Calculated properties

Task: estimate the LAK on r²SCAN geometries result for a Ga atom (bonded to 4 O; 3.43 Å from the defect) at interstitial H (charge -1; as a hydroxyl; nearest metals Zn at 2.2 Å, Zn at 2.4 Å, In at 2.8 Å, Ga at 2.9 Å and Zn at 3.1 Å) in amorphous InGaZnO₄ (remark: such values missed their lab check; a learned potential made the glass; metals trap two of the electrons, and in HSE06 such forms are almost never as stable as charge +1; includes a lasting rearrangement of the glass).
Answer: NQCC C_Q for Ga-71 -13.8 MHz

Task: estimate the LAK on r²SCAN geometries result for a Ga atom (bonded to 4 O; to 5 O without the defect; 3.02 Å from the defect) at an O vacancy holding one H (charge +1; as H on metal; the missing O was bonded to 3 Ga; nearest metals Ga at 1.7 Å, Ga at 1.8 Å, Ga at 2.4 Å, Ga at 3.0 Å and Ga at 3.1 Å) in amorphous Ga2O3 (remark: such values missed their lab check; a learned potential made the glass; includes a lasting rearrangement of the glass).
Answer: NQCC C_Q for Ga-71 22.5 MHz

Q: What does LAK on r²SCAN geometries give for a Ga atom (bonded to 5 O; 3.86 Å from the defect) at interstitial H (charge -1; as a hydroxyl; nearest metals Zn at 2.4 Å, Zn at 2.5 Å, Zn at 2.8 Å, In at 2.9 Å and Ga at 2.9 Å) in amorphous InGaZnO_x (In/Ga/Zn molar ratio 1/3/2) (remark: such values missed their lab check; a learned potential made the glass; metals trap two of the electrons, and in HSE06 such forms are almost never as stable as charge +1)?
A: The NQCC C_Q for Ga-71 is -12.9 MHz.